First-principles data

[LAK on r2SCAN geometries] amorphous 4:2:3 indium-gallium-zinc oxide, O atom (bonded to 1 In, 1 Ga and 1 Zn; 2.50 Å from the defect) at an O vacancy holding two H (charge 0; as two H on metals; the missing O was bonded to 3 In; nearest metals In at 2.0 Å, In at 2.2 Å, In at 2.3 Å, Ga at 3.0 Å and Zn at 3.1 Å) (remark: such values missed their lab check; a learned potential made the glass): ¹⁷O QCC (C_Q) = 4.75 MHz
[harmonic transition-state theory on rev-vdW-DF2] reaction Al(CH3CH(CH2)CH3)3Cl* + TiCpCl2* → Al(CH3CH(CH2)CH3)2Cl* + Ti(CH3CH(CH2)CH3)CpCl2* on Al-terminated Al3Ti(110) (remark: this method missed its lab check on barriers; further bonds break past the saddle): common logarithm of the rate constant of the forward reaction in s⁻¹ per site, at 200 °C and unit coverages = -8.0, common logarithm of the rate constant of the forward reaction in s⁻¹ per site, at 300 °C and unit coverages = -4.6, common logarithm of the rate constant of the forward reaction in s⁻¹ per site, at 400 °C and unit coverages = -2.2, log10(k_rev/s⁻¹) at 300 °C, per site at unit coverages = -0.5
[LAK on r2SCAN geometries] a-InGaZnO4 at a low density of 5.53 g/cm³, In atom (neighbours O at 2.05, 2.06, 2.11, 2.18 and 2.49 Å; nearest metal Ga at 3.01 Å; 4.38 Å from the defect) at an O vacancy (charge +1; the missing O was bonded to 2 In and 1 Ga; nearest metals In at 2.0 Å, In at 2.2 Å, Ga at 2.8 Å, Zn at 3.8 Å and Zn at 4.0 Å) (remark: not checked against measurements; a learned potential made the glass; the isotropic part lacks core polarization; this form is never the stable one in HSE06): isotropic part of the ¹¹⁵In hyperfine tensor = 72.4 MHz, A_min(¹¹⁵In) (hyperfine principal value of smallest magnitude) = 70.6 MHz, principal value of A(¹¹⁵In) with the second-largest magnitude = 71.9 MHz, A_max(¹¹⁵In) (hyperfine principal value of largest magnitude) = 74.8 MHz
[LDA] tellurium-doped ZrO2, monoclinic P21/c polymorph, 3.12% cation-site doping, stress-free, Zr31TeO64 SQS supercell, one configuration: orientationally averaged static dielectric constant, clamped cell = 20.2, lowest eigenvalue of the clamped static dielectric tensor = 16.7, middle eigenvalue of the static dielectric tensor at fixed strain = 21.3, maximum principal value of the clamped static dielectric tensor (constant strain) = 22.6
[PBE0-D3(BJ)] gaseous HfI(NMe2)3: d(Hf-I), centre to ligand = 2.771 Å, d(Hf-N), centre to ligand = 2.004 Å, intrinsic atomic orbital (IAO) charge of the central Hf atom = 1.22 e, QTAIM charge on the central Hf = 2.34 e
[r2SCAN + SOC] hexagonal BaNi2Al9 (P6/mmm, hexagonal), r2SCAN-relaxed structure: ballistic conductance per unit area across the (0001) plane = 0.430 ×10¹⁵ S/m², ballistic conductance per unit area across the (10-10) plane = 0.377 ×10¹⁵ S/m², ballistic conductance per unit area across the (11-20) plane = 0.377 ×10¹⁵ S/m², ballistic conductance per unit area across the (10-11) plane = 0.423 ×10¹⁵ S/m²
[PBE0-D3(BJ)//ωB97X-D3(BJ)] product complex of the gas-phase ligand exchange Cu(acac)2 + AlCl3 → Cu(acac)Cl + Al(acac)Cl2, doublet; acac: acetylacetonate (remark: not checked against measurements): relative enthalpy ΔH at 298 K (isolated reactants taken as zero) = -176.6 kJ mol⁻¹
[r²SCAN] monoclinic ZrO2 (P21/c), Pd on Zr's site, charge 0, atom: Pd with 6 O at 1.96 to 2.15 Å, part of the defect: QTAIM atomic charge of Pd in the ground state = 1.45 e